When Sb₃InS₃Se₃ (space group R3m) is calculated with r2SCAN+D4 (remark: doubtful: it includes the strain energy of another functional's geometry), the energy of formation is -0.38 eV/atom.
We ran PBE on trirutile-type nickel tantalate (spin-polarized, FM) (remark: doubtful: it includes the strain energy of another functional's geometry) and found that its energy of formation is -2.32 eV/atom.
We ran PBE0@PBE on AlNbN₂Br₂ (space group Pm) ((100) in-plane biaxial strain of -0.5%) and found that its calculated band gap is 2.96 eV.
When InGa₃NSb₃ (space group R3m) is calculated with PET-OMAD-S (machine-learned potential), the shear modulus (Hill average) is 21.20 GPa, the Young's modulus (Hill average) is 57.11 GPa, the elastic constant C11 is 88.46 GPa, the elastic constant C12 is 49.75 GPa, the elastic constant C13 is 47.44 GPa and the elastic constant C33 is 93.57 GPa.